formula & system & theory & remark & Bader charge of the reacting Cu atom at the transition state [e] & Bader charge of the reacting C atom at the transition state [e] & Bader charge of the reacting H atom at the transition state [e] \\
\hline
bare copper(111) & reaction Ru(EtCp)2 → C14H17Ru* + H* (by C-H scission; Ru(EtCp)2 = bis(ethylcyclopentadienyl)ruthenium) at a full inhibitor layer of diethyl sulfide (bound by Et2S → C4H9S* + ½ H2; 2.7 per nm²), less one molecule per cell,, surface cell area 1.48 nm² & r²SCAN+rVV10 & the inhibitors move aside, over an unknown barrier & 0.17 & -0.29 & -0.06 \\